Simulation summary

The (110) surface of zinc-blende InSb (F-43m) (13.8 Å film) was studied in rev-vdW-DF2, where its calculated smallest direct gap equals 0.394 eV. As measured, bulk InSb (cubic, F-43m) has a band gap of 0.18 eV (300 K).